LDA predicts that a bilayer of MoSiGeN4 (N-Si-N-Mo-N-Ge-N from the bottom) on MoSiGeN4 (N-Ge-N-Mo-N-Si-N from the bottom) midway between AbBcBbA BaAcAaB and AbBcBbA CbBaBbC stacking (sites lettered from the bottom, anions in capitals) (remark: not checked against measurements) has an energy relative to AbBcBbA BaAcAaB stacking of 40.65 meV per unit cell and an interlayer spacing between the facing atomic planes of 3.108 Å. HSE06 gives magnesium substituting for aluminum (Mg_Al) in sapphire (Al2O3) (charge +1, spin 1, about C1 symmetry, nucleus: O with 4 Al at 1.88 to 2.04 Å, 7.21 Å from the atom with the most spin) an isotropic ¹⁷O hyperfine coupling a of -11.7 MHz, an axial ¹⁷O hyperfine coupling b (A∥ = a + 2b) of -15.5 MHz, a quadrupole coupling eQVzz/h of ¹⁷O of -1.34 MHz, a field-gradient asymmetry η of 0.88, a net spin on the atom (in its Voronoi cell) of 0.181 electrons and a net s spin on the atom (in its PAW sphere) of 0.004 electrons. r2SCAN+rVV10 predicts that one H2 molecule in amorphous Hf2Si2O5N2 (at one cell's bottleneck, centred 1.77 Å from the nearest atom of the undisturbed glass, closest contact H to O 1.83 Å) (remark: not checked against measurements; a learned potential made the glass; bonds of the glass change; what the saddle joins is unconfirmed; the barrier is only a lower bound for its path) has a barrier to permeation (highest point of the easiest path through the glass, relative to the free gas) of 1.65 eV, a barrier to diffusion (highest point of the easiest path through the glass, relative to the lowest site) of 1.64 eV and a zero-point correction to the barrier to permeation of 0.17 eV. LAK on r2SCAN geometries predicts that an O atom (bonded to 1 In and 2 Ga; 2.92 Å from the defect) at an O vacancy holding one H (charge -1; as H on metal; the missing O was bonded to 4 Ga; nearest metals Ga at 1.4 Å, Ga at 1.8 Å, Ga at 2.3 Å, Ga at 2.5 Å and Ga at 3.3 Å) in amorphous oxide of In and Ga in the atomic ratio 1:5 (remark: such values missed their lab check; a learned potential made the glass; it may ionize in a larger cell; metals trap two of the electrons, and in HSE06 such forms are almost never as stable as charge +1) has a quadrupole coupling C_Q of ¹⁷O of 5.40 MHz. HSE06 gives O on N's site next to Zn on Al's site in wurtzite AlN in P63mc (charge +1, spin 1/2, about Cs symmetry, nucleus: N with 3 Al at 1.91 Å and 1 Zn at 2.13 Å, with the most spin) a principal ¹⁴N hyperfine value (smallest in size) of -11.4 MHz, a principal ¹⁴N hyperfine value (middle in size) of -11.5 MHz, a principal ¹⁴N hyperfine value (largest in size) of 65.6 MHz and a core-polarization part of the isotropic ¹⁴N hyperfine coupling of -25.6 MHz. r2SCAN+rVV10 gives the band of the antisymmetric C-H stretch of CH2 bonded to C and three Mo (one mode per cell) at the reacting site before the step Et* + H* → C2H6 (earlier: C2H6 dissociates at a bond to H) on bare molybdenum (110) substrate (1.1 nm² cell) a mean length of the stretching bonds of 1.126 Å and a Cartesian force constant between the bond's two atoms (along the bond) of 22.3 eV/Å². r²SCAN gives a Ga atom (bonded to 5 O; 3.51 Å from the defect) at an O vacancy holding one H (charge -1; as H on metal; the missing O was bonded to 3 Ga; nearest metals Ga at 1.6 Å, Ga at 1.7 Å, Ga at 2.1 Å, Ga at 3.2 Å and Ga at 3.6 Å) in amorphous oxide of Ga and Zn in the atomic ratio 5:1 (remark: not checked against measurements; a learned potential made the glass; metals trap two of the electrons; without the cell's charged background, about 0.2 eV higher per unit of positive charge; with the core hole its sign may differ) an initial-state Ga 1s binding-energy shift (relative to its element's mean in the defect-free film) of -0.33 eV and an initial-state Ga 1s binding-energy shift (relative to the same atom without the defect) of 0.00 eV. r2SCAN with semicore states gives an In atom (bonded to 5 O at 2.02 to 2.24 Å) in amorphous In-Ga-Zn oxide (In:Ga:Zn = 3:1:1) (defect-free, quenched sample 7) (remark: such values missed their lab check, which had only other elements; a learned potential made the glass) a quadrupole coupling C_Q of ¹¹⁵In of -368 MHz.